Computed values

| Crystal | Space group | Case | Method | Remark | Result |
|---|---|---|---|---|---|
| BiSb3Se6 | P21/m | - | r2SCAN+rVV10 | - | incompressibility 28 GPa |
| K2Cr3Te6 | C2/m | - | r2SCAN+rVV10 | the magnetic order is undecided | maximum local magnetic moment 3.12 μB; spontaneous magnetization 0.30 T; abs((N_↑ − N_↓)/(N_↑ + N_↓)) at E_F 36 %; energetic preference for ferromagnetism over the lowest-lying alternative ordering 1 meV per magnetic atom |
| MgScAlO4 | R3m | - | HSE06 | - | calculated bandgap 6.11 eV |
| HgBeSi2N4 | I-4 | gap: G0W0, wavelength: 193, period: 100, width: 30, height: 150 | r2SCAN with the gap of G₀W₀@r2SCAN, with independent particles | - | refractive index n of the film at 193 nm 2.30; film extinction coefficient at 193 nm 0.76 |
| CdSc2O4 | Fd-3m | - | a thermal average over PBEsol's bands (fitted to HSE06's) | - | HSE06 conductivity effective mass of electrons 0.407 m_e |
| Ba3Al3N5 | P-1 | - | r2SCAN | without LO-TO splitting | top zone-centre optical mode 742 cm⁻¹ |
| Cu2CdSiTe4 | Pmn2_1 | - | TASK | - | calculated difference between the minimum direct gap and the fundamental gap with the TASK functional 0.00 eV |
| Sc6NpO12 | R-3 | - | r2SCAN | the magnetic order is undecided | net spin moment 0.05 μB per atom |
| SrCaPd | P2_1/c | - | r2SCAN | - | elastic shear modulus 13 GPa; Young's modulus E 35 GPa |
| Ag2CdGeO4 | Pmn2_1 | - | r2SCAN | - | volume 14.8 Å3/atom |
| Sc3PdAl3Si2 | P-62m | - | r2SCAN with the coupling to phonons | - | r2SCAN electronic specific heat coefficient γ, including any spin-orbit correction 12.16 mJ/(mol K²) |
| ScSbS3 | P2_1/m | - | r2SCAN | - | volume 24.2 Å3/atom |